Simulation summary

strontium zirconium tantalum oxide (Sr2ZrTaO6) [Fm-3m, #225]; SG4; electronic density of states near the Fermi level (within about 0.4 eV) 0.185 states/eV per atom; Hill-averaged shear modulus GH 82.20 GPa; E_VRH 213.8 GPa; elastic stiffness c11 371.6 GPa; elastic stiffness c12 82.00 GPa; elastic stiffness c44 55.20 GPa
Pd4CuSn [C2/m], neutral Pd vacancy (next to 2 Cu, 7 Pd and 3 Sn), 36-atom cell; SOGGA; electronic density of states near the Fermi level (within about 0.4 eV) 0.492 states/eV per atom
titanium manganese silicide (Ti2Mn3Si) [P6_3/mmc, #194]; PBEsol+SOC; electronic density of states near the Fermi level (within about 0.4 eV) 1.166 states/eV per atom
intermetallic RuRh2 [P-3m1, #164]; HSE06; electronic density of states near the Fermi level (within about 0.4 eV) 0.849 states/eV per atom
Cu2ZnSnSe2Te2 [Fmm2]; PBEsol; electronic density of states near the Fermi level (within about 0.4 eV) 0.182 states/eV per atom
Ta3Nb3As2P4 [Imm2, #44], neutral Nb-on-Ta antisite defect (Nb_Ta) (next to 6 P), supercell size: 48 atoms; HSE06; electronic density of states near the Fermi level (within about 0.4 eV) 0.133 states/eV per atom
intermetallic ZrAgPdSn [F-43m, #216]; rVV10; electronic density of states near the Fermi level (within about 0.4 eV) 0.425 states/eV per atom
intermetallic Hf3CuZn8 [Cm, #8], neutral Zn vacancy (V_Zn) (site 2 of 4), supercell size: 36 atoms; r²SCAN; electronic density of states near the Fermi level (within about 0.4 eV) 0.610 states/eV per atom
intermetallic SrAu2ZnSn [I-4m2, #119], Al-for-Zn substitution (Al_Zn), site fraction 1/5; HSE06; electronic density of states near the Fermi level (within about 0.4 eV) 0.384 states/eV per atom
intermetallic Zr6FeAl2 [P-62m, #189]; r²SCAN; electronic density of states near the Fermi level (within about 0.4 eV) 0.965 states/eV per atom
tantalum titanium tin selenide (TaTi2SnSe8) [P3m1, #156], Bi-for-Ti substitution (Bi_Ti) (site 2 of 2), 25% Bi doping; rev-vdW-DF2; electronic density of states near the Fermi level (within about 0.4 eV) 0.411 states/eV per atom
intermetallic AuPb3 [I-42m, #121]; HSE06; electronic density of states near the Fermi level (within about 0.4 eV) 0.430 states/eV per atom
intermetallic HfZrMoZn [F-43m, #216], neutral Mo vacancy (V_Mo), supercell size: 32 atoms; PBEsol; electronic density of states near the Fermi level (within about 0.4 eV) 0.810 states/eV per atom
iridium germanide (IrGe2) [Fm-3m, #225], Ga-for-Ge substitution (Ga_Ge), site fraction 1/16; rev-vdW-DF2; electronic density of states near the Fermi level (within about 0.4 eV) 0.466 states/eV per atom
intermetallic Ir5Sn7 [I4mm, #107], Ga-for-Sn substitution (Ga_Sn) (site 2 of 3), site fraction 1/21; PBEsol; electronic density of states near the Fermi level (within about 0.4 eV) 0.405 states/eV per atom
Au3Cu2 [I4/mmm], Fe substituting for Cu, 1 in 10; HSE06; electronic density of states near the Fermi level (within about 0.4 eV) 0.267 states/eV per atom; degree of spin polarisation around EF -16.75 %; total magnetization of the cell 3.427 μ_B; maximum local spin moment 3.403 μ_B
calcium silver zinc silicide (CaAgZnSi2) [I-4m2, #119], Cd-for-Ag substitution (Cd_Ag), site fraction 1/5; r²SCAN; electronic density of states near the Fermi level (within about 0.4 eV) 0.172 states/eV per atom
scandium sulfide (Sc2S) [P6_3mc, #186], neutral Sc vacancy (V_Sc) (site 1 of 2), supercell size: 24 atoms; HSE06; electronic density of states near the Fermi level (within about 0.4 eV) 0.621 states/eV per atom
intermetallic Cu3Al4 [R-3m, #166]; LDA; electronic density of states near the Fermi level (within about 0.4 eV) 0.317 states/eV per atom
intermetallic ZrCuGa [F-43m, #216]; r²SCAN+SOC; electronic density of states near the Fermi level (within about 0.4 eV) 0.181 states/eV per atom
Ba2CuGeSi2 [Fmmm, #69], neutral Ge-on-Si antisite defect (Ge_Si), supercell size: 24 atoms; HISS; electronic density of states near the Fermi level (within about 0.4 eV) 0.188 states/eV per atom
intermetallic Pd3In7 [Im-3m, #229]; r²SCAN+D3(BJ)-ATM+SOC; electronic density of states near the Fermi level (within about 0.4 eV) 0.240 states/eV per atom
magnesium scandium nitride (MgSc3N) [P1, #1], neutral Sc vacancy (V_Sc) (site 3 of 6), supercell size: 30 atoms; HSE06; electronic density of states near the Fermi level (within about 0.4 eV) 0.665 states/eV per atom
Pd2CuSn [P4/mmm], neutral Cu vacancy, 32-atom cell; OFR2; electronic density of states near the Fermi level (within about 0.4 eV) 0.383 states/eV per atom
ordered Hf4.5Ti0.5In [P4/mmm, #123], neutral interstitial H (H_i), supercell size: 24 atoms; HISS; electronic density of states near the Fermi level (within about 0.4 eV) 0.712 states/eV per atom
zirconium vanadium molybdenum germanide (ZrV3Mo2Ge4) [Amm2, #38]; r²SCAN; electronic density of states near the Fermi level (within about 0.4 eV) 0.751 states/eV per atom; Hill-averaged shear modulus GH 90.68 GPa; E_VRH 232.7 GPa; alloy formation enthalpy from the P4/mbm parent compounds V2MoGe2 and Zr2MoGe2 50.49 meV/atom; Poisson's ratio (Hill) 0.283; isotropic aggregate VP 6.165 km s⁻¹
strontium copper arsenide (Sr2Cu6As5) [I4/mmm, #139], neutral interstitial Sr (Sr_i), supercell size: 26 atoms; r²SCAN+SOC; electronic density of states near the Fermi level (within about 0.4 eV) 0.201 states/eV per atom
delafossite PtCoO2, F-for-O substitution (F_O), site fraction 1/14; HSE06; electronic density of states near the Fermi level (within about 0.4 eV) 0.194 states/eV per atom
1T-VSe2 [P-3m1], P substituting for Se, 1 in 18; HSE06+D3(BJ); electronic density of states near the Fermi level (within about 0.4 eV) 0.207 states/eV per atom; degree of spin polarisation around EF 33.89 %; total magnetization of the cell 9.415 μ_B; maximum local spin moment 1.491 μ_B
palladium monosilicide (PdSi) [P4/nmm, #129]; HSE06; electronic density of states near the Fermi level (within about 0.4 eV) 0.208 states/eV per atom
europium copper zinc phosphide (Eu3Cu2Zn2P4) [P-3m1, #164], neutral P-on-Cu antisite defect (P_Cu), supercell size: 33 atoms; HSE06; electronic density of states near the Fermi level (within about 0.4 eV) 0.098 states/eV per atom; degree of spin polarisation around EF 64.48 %; total magnetization of the cell 63 μ_B; maximum local spin moment 6.906 μ_B
MgCuPI [Pmm2, #25], Te-for-P substitution (Te_P), 12.5% Te doping; LDA; electronic density of states near the Fermi level (within about 0.4 eV) 0.435 states/eV per atom